Calculated properties

| Crystal | Space group | System | Method | Remark | Result |
|---|---|---|---|---|---|
| lead selenide (PbSe) | #225 | brittle cleavage parallel to the (111) crystallographic plane, cut between atomic planes 1.78 Å apart, with Se outermost on one side and Pb on the other | r²SCAN+rVV10 on r²SCAN geometries | not checked against measurements | peak traction (in rigid separation, estimated at r2SCAN's peak opening) 14.1 GPa |
| beryllium oxide (BeO) | #186 | brittle cleavage parallel to the (0001) crystallographic plane, wurtzite structure, cut between atomic planes 1.65 Å apart, with Be outermost on one side and O on the other | r²SCAN | not checked against measurements | peak traction (in rigid separation) 57.9 GPa; opening at the peak traction 0.6 Å |